DFT results

DD-r2SCAN gives Hg_Mg in magnesium oxide (ground-state structure at each charge state q) (remark: not checked against measurements) a double donor level (2+/+) above Ev of 1.44 eV, a dε(+2/+1)/dP, referenced to the VBM of -2 meV/GPa and a pressure coefficient of the energy separation from the (+2/+1) level up to the CBM of 67 meV/GPa.
r2SCAN+rVV10 + SOC predicts that an adatom of Ge on free-standing monolayer GeS (puckered) (remark: an unsure charge correction; such values missed their lab check) has an acceptor level (0/-) above Ev of 1.88 eV, an acceptor level (0/-) below Ec of 0.07 eV, an ε(0/-1) − E_vac of -3.45 eV, a double acceptor level (-/2-) above Ev of 2.29 eV, a double acceptor level (-/2-) below Ec of -0.34 eV and an ε(-1/-2) − E_vac of -3.04 eV.
DD-RSH-CAM gives W_i in c-boron arsenide (remark: a lower state may be missing; spin-orbit coupling matters here, and is left out; less sure for a partly filled d or f shell; a charge may not be stable; this method missed its lab check) a double donor level (2+/+) above Ev of 0.10 eV and a double donor level (2+/+) below Ec of 1.69 eV.
r2SCAN predicts that nitrogen substituting for oxygen in amorphous gallium zinc oxide with Ga:Zn = 2:1 (O site, originally CN = 3 with r(O–Ga) = 1.86, 1.92, 2.02 Å) (remark: a learned potential made the glass; not checked against measurements, and a related check on crystals missed; one site in one model; includes a lasting rearrangement of the glass) has a transition level (+/-) above Ev of 0.29 eV.
HSE06 gives Bi_Zn in indium gallium zinc oxide [R3m, No. 160] (remark: spin-orbit coupling matters here, and is left out; the host's gap may be too narrow) a triple donor level (3+/2+) above Ev of 0.88 eV, a triple donor level (3+/2+) below Ec of 2.16 eV, a double donor level (2+/+) above Ev of 1.12 eV and a double donor level (2+/+) below Ec of 1.92 eV.
HSE06 gives S on O's site in monoclinic HfO2 [P21/c] (on the 4e site with 3 Hf + 1 O neighbours at a mean 2.19 Å) (remark: a charge may not be stable; the host's gap may be too narrow) a transition level (0/2-) above Ev of 5.64 eV and a transition level (0/2-) below Ec of 0.04 eV.
DD-RSH-CAM predicts that La_C in 4H-silicon carbide (lattice site of multiplicity 2 and Wyckoff letter b, bonded to 4 Si, bond lengths averaging 1.88 Å) (remark: less sure for a partly filled d or f shell; a charge may not be stable; this method missed its lab check) has a double donor level (2+/+) above Ev of 1.83 eV, a double donor level (2+/+) below Ec of 1.51 eV, a donor level (+/0) above Ev of 2.07 eV and a donor level (+/0) below Ec of 1.26 eV.
HSE06 gives B_Se in monoclinic arsenic triselenide (4e Wyckoff site, 2 As neighbours, mean distance 2.41 Å) (remark: a lower state may be missing) a transition level (+/-) above Ev of 0.87 eV and a transition level (+/-) below Ec of 1.19 eV.
HSE06 gives Ag on Ta's site in B-Ta2O5 [C2/c] (remark: not converged with the cell's size; less sure for a partly filled d or f shell; the carriers may be the host's own; a charge may not be stable; the host's gap is unsure) a transition level (4+/3+) above Ev of 0.71 eV and a transition level (4+/3+) below Ec of 4.05 eV.
dielectric-dependent range-separated hybrid r2SCAN gives Mn_W with adjacent adsorbed H in monolayer 2H-WS2 without substrate (remark: such values missed their lab check) a double acceptor level (-/2-) above Ev of 3.19 eV, a double acceptor level (-/2-) below Ec of -0.26 eV and an ε(-1/-2) − E_vac of -3.24 eV.
r2SCAN with HSE06 band edges predicts that N_i in calcium fluoride [Fm-3m, No. 225] (remark: a lower state may be missing; the carriers may be the host's own; a charge may not be stable; the host's gap may be too narrow) has a double donor level (2+/+) above Ev of 1.70 eV and a double donor level (2+/+) below Ec of 7.74 eV.
HSE06 predicts that B_i in zinc-blende cadmium sulfide (remark: a lower state may be missing; this method missed its lab check) has a transition level (3+/+) above Ev of 1.58 eV and a transition level (3+/+) below Ec of 0.52 eV.
G0W0 from r2SCAN + r2SCAN relaxation energies gives Pt_i in anatase (titanium dioxide) (remark: a lower state may be missing; spin-orbit coupling matters here, and is left out; less sure for a partly filled d or f shell; an unsure finite-size correction; the carriers may be the host's own; a charge may not be stable; the host's gap is unsure; a doubtful quasiparticle; not converged with the cell's size; not checked against measurements) a transition level (5+/4+) above Ev of -0.13 eV.
dielectric-dependent range-separated hybrid r2SCAN predicts that lithium ad-atom on a single freestanding sheet of 2H-phase WSe2 (remark: depends on the cell's size; a charge is only barely stable; such values missed their lab check) has an acceptor level (0/-) above Ev of 2.50 eV, an acceptor level (0/-) below Ec of 0.07 eV and an ε(0/-1) − E_vac of -3.26 eV.
DD-RSH-CAM gives Re_Mo in 2H-molybdenum diselenide (remark: spin-orbit coupling matters here, and is left out; less sure for a partly filled d or f shell) a donor level (+/0) above Ev of 0.92 eV and a donor level (+/0) below Ec of 0.46 eV.
HISS predicts that H_i in monoclinic zirconia [P21/c, No. 14] (total magnetic moment 0 μB for q = +1 and 1 μB for q = 0) (remark: one charge is never the lowest (negative U); this method missed its lab check) has a donor level (+/0) above Ev of 5.77 eV and a donor level (+/0) below Ec of 0.37 eV.